Simulation summary

With DFT (LDA), we obtain for a 6-layer stack of BN in Ab Ca Ab Bc Ab Bc stacking (sites lettered from the bottom, anions in capitals) (remark: not checked against measurements) a change in average atomic-site electrostatic potential from layer 1 to layer 2 (numbered from the bottom up) of -126.4 mV, a change in average atomic-site electrostatic potential from layer 2 to layer 3 (numbered from the bottom up) of 142.6 mV, a change in average atomic-site electrostatic potential from layer 3 to layer 4 (numbered from the bottom up) of 141.6 mV, a change in average atomic-site electrostatic potential from layer 4 to layer 5 (numbered from the bottom up) of -136.6 mV and a change in average atomic-site electrostatic potential from layer 5 to layer 6 (numbered from the bottom up) of 126.2 mV.
Calculations on MoS₂, 6 layers, stacking sequence AbA/BcB/CaC/AbA/CaC/AbA (sites lettered from the bottom, anions in capitals) with DFT (LDA) (remark: not checked against measurements) yield a change in average atomic-site electrostatic potential from layer 1 to layer 2 (numbered from the bottom up) of -69.0 mV, a change in average atomic-site electrostatic potential from layer 2 to layer 3 (numbered from the bottom up) of -83.1 mV, a change in average atomic-site electrostatic potential from layer 3 to layer 4 (numbered from the bottom up) of -80.1 mV, a change in average atomic-site electrostatic potential from layer 4 to layer 5 (numbered from the bottom up) of 78.9 mV and a change in average atomic-site electrostatic potential from layer 5 to layer 6 (numbered from the bottom up) of -95.1 mV.